Computed values

Compound  System  Method  Remark  Result
the reaction SiClF* → SiCl* + F* on Si-terminated Mo5Si3(110)  -  optB88-vdW//rev-vdW-DF2  not checked against measurements  reaction energy with each species adsorbed separately 0.42 eV
dissociative attachment process e + C2F3 → F + CF2C⁻ in the gas phase  parent molecule: trifluorovinyl radical  PBE0-D3(BJ)//ωB97X-D3(BJ)  not checked against measurements  0 K thermochemical threshold energy 2.36 eV
gas-phase abstraction Ir(MeCp)(chd) + NH2 → Ir(cyclo[CH2CHCHCHCHCH])(MeCp) + NH3  chd: 1,3-cyclohexadiene  transition-state theory with Eckart tunneling on ωB97M-V//ωB97X-D3(BJ)  not checked against measurements  log₁₀[k∞(100 °C)/(cm³ molec⁻¹ s⁻¹)] -15.7; log₁₀[k∞(200 °C)/(cm³ molec⁻¹ s⁻¹)] -15.3; log₁₀[k∞(300 °C)/(cm³ molec⁻¹ s⁻¹)] -15.0; log₁₀[k∞(400 °C)/(cm³ molec⁻¹ s⁻¹)] -14.8
gas-phase DEA reaction SiF2I2 + e⁻ → SiFI2 + F⁻  -  PBE0-D3(BJ)//ωB97X-D3(BJ)  not checked against measurements  0 K thermochemical threshold energy 2.95 eV